First-principles data

cubic InPd2Ni (F-43m), at p = 2 GPa by PBE -> atomic volume 15.4 Å³ per atom
monoclinic AlGa2Sc3N6 (Cm), +1.6% (100) biaxial strain by PBE -> atomic volume 13.0 Å³ per atom
rhombohedral InPdAg2Au (R3m) by PBEsol -> atomic volume 17.3 Å³ per atom
trigonal SnGe2Se3 (P3m1) by PBE -> atomic volume 25.1 Å³ per atom